First-principles data

Compound, Case, Theory, Remark, ΔE_elec (doublet − quartet) [eV]
gaseous Co(acac)(C4H6)⁺, "quartet, cation of: (acetylacetonato)(butadiene)cobalt", PBE0-D3(BJ)//ωB97X-D3(BJ), a ground state's spin is unsure, 0.08
gaseous CoCp(vtms)⁺, "quartet, cation of: (cyclopentadienyl)(vinyltrimethylsilane)cobalt", ωB97M-V//ωB97X-D3(BJ), a ground state's spin is unsure, 0.01
gaseous Cr(CO)4(PMe3)⁺, "quartet, cation of: tetracarbonyl(trimethylphosphine)chromium", PBE0-D3(BJ)//ωB97X-D3(BJ), a ground state's spin is unsure, 0.01